Simulation summary

tetragonal HfNiCu (I4mm) / HSE06 / energy of formation: -0.33 eV/atom
RbAgSnCl6 (P312) / r2SCAN / lowest optical phonon at the zone centre (negative if imaginary): 18.27 cm⁻¹
monoclinic BiSbTe2Br2 (Pm), at the lattice parameters of BiSbTe2I2 / HSE06+D3 / mean distance to the nearest neighbour: 2.953 Å / mean distance from the Br site to its 3 nearest neighbours: 3.076 Å
SiTeS (Ima2) / LDA / volume: 27.7 Å³/atom
monoclinic PbSi4C3Ge2 (Cm) / r2SCAN / lowest optical phonon at the zone centre (negative if imaginary): 79.83 cm⁻¹
tetragonal SrZnAsF (P4/nmm), at the lattice parameters of BaZnAsF / LDA (remark: doubtful) / lowest optical phonon at the zone centre (negative if imaginary): 49.28 cm⁻¹
ZrGeO4 (Cmmm), -2.25% uniaxial strain along [100] / mBJ / calculated band gap: 2.99 eV
orthorhombic RhPdAg4 (Pmmm) / PBEsol / bulk modulus: 152 GPa
tetragonal Zr2Au3 (P4/nmm) / HSE06 / volume: 19.1 Å³/atom
VSe4 (P4/mcc), on the lattice of NbSe4 / HSE06 / density of states within about 0.2 eV of the Fermi level: 0.218 states/eV per atom
MgMoN2 (P63/mmc), +4.5% biaxial strain in the (10-10) plane, other dimensions held / HSE06 / calculated band gap: 1.16 eV
TaPt (P4/nmm) / SCAN / volume: 16.3 Å³/atom
hexagonal calcium sulfide (P63/mmc), uniaxially strained by +1% along [11-20], zero transverse strain / HSE06 / calculated smallest direct gap: 3.962 eV; vs observed: unstrained CaS (Fm-3m): smallest direct gap 5.3 eV
orthorhombic ordered Cs0.5K0.5AuSe (Amm2) / PET-MAD-S 1.6 (machine-learned potential) / volume: 33.9 Å³/atom
2H-YCuO2, (10-10)-plane biaxial strain: +0.8% / r2SCAN / volume: 15.5 Å³/atom
orthorhombic Nb5Cr (Cmmm), external pressure of 5 GPa / PET-OMat-S (machine-learned potential) (remark: without LO-TO splitting) / top optical phonon: 255 cm-1